Calculations on a P-for-Si substitution in hafnium(IV) silicate (I4$_{1}$/amd) (charge 0, spin 1/2, about C2 symmetry, nucleus: P with 4 O at 1.60 to 1.68 Å, part of the defect and with the most spin) with hybrid DFT (HSE06) (remark: this charge is never the stable one) yield a Voronoi atomic spin population ρ of 0.479 electrons, a N$_{s}$↑ − N$_{s}$↓ in the atom's PAW sphere of 0.131 electrons, a p contribution to the site's PAW-sphere spin magnetisation of 0.163 electrons and a d contribution to the site's PAW-sphere spin magnetisation of 0.045 electrons. With DD-PBE0 on HSE06 geometries, we obtain for interstitial vanadium in diamond cubic elemental silicon (Fd$\bar{3}$m) (charge 0, spin 5/2, about Td symmetry, nucleus: Si with 4 Si at 2.36 Å, 6.09 Å from the atom with the most spin, mean of 24 alike) (remark: the ground state is unsure) a Voronoi atomic spin population ρ of 0.010 electrons. Calculations on interstitial Ag in alpha-quartz SiO2 (P3221) (charge +2, spin 1/2, about C2 symmetry, nucleus: Si with 4 O at 1.58 to 1.69 Å, 2.89 Å from the atom with the most spin, mean of 2 alike) with PBEsol on HSE06 geometries yield a Voronoi atomic spin population ρ of 0.000 electrons. Calculations on the vacancy-P pair ($\mathrm{Va_{Si}}$–$\mathrm{P_{Ge}}$) in zinc-blende SiGe (an ordered alloy, charge -2, spin 1/2, about Cs symmetry, nucleus: Si with 4 Ge at 2.40 to 2.42 Å, 6.32 Å from the atom with the most spin, mean of 2 alike) with PBEsol on HSE06 geometries yield a Voronoi atomic spin population ρ of 0.015 electrons. With DD-PBE0 on HSE06 geometries, we obtain for B on Si's site next to C on N's site in β-Si3N4 (P63/m) (charge +1, spin 1/2, on the N site with 3 Si at a mean 1.73 Å, about C1 symmetry, nucleus: Si with 4 N at 1.70 to 1.90 Å, 2.71 Å from the atom with the most spin) a Voronoi atomic spin population ρ of 0.006 electrons. With PBEsol on HSE06 geometries, we obtain for a vacant Sn site in rutile tin(IV) oxide (P4$_{2}$/mnm) (charge -2, spin 1, about Ci symmetry, nucleus: Sn with 6 O at 2.02 to 2.08 Å, 2.07 Å from the atom with the most spin, mean of 2 alike) (remark: this charge is never the stable one) a Voronoi atomic spin population ρ of -0.006 electrons. Calculations on the O-F pair ($\mathrm{O_{i}}$–$\mathrm{F_{C}}$) in 4H-carborundum (P6$_{3}$mc) (4H polytype, charge 0, spin 1/2, on the quasi-cubic site of C, about Cs symmetry, nucleus: Si with 4 C at 1.88 to 1.92 Å, 2.85 Å from the atom with the most spin, mean of 2 alike) with r²SCAN on HSE06 geometries (remark: probably depends on the cell's size) yield a Voronoi atomic spin population ρ of 0.047 electrons. With DD-PBE0 on HSE06 geometries, we obtain for a Si-for-Hf substitution in hafnium(IV) oxide (Pca2$_{1}$) (charge +1, spin 1/2, about C1 symmetry, nucleus: Hf with 7 O at 2.10 to 2.24 Å, 3.62 Å from the atom with the most spin) (remark: the electron may be partly the host's own) a Voronoi atomic spin population ρ of -0.001 electrons.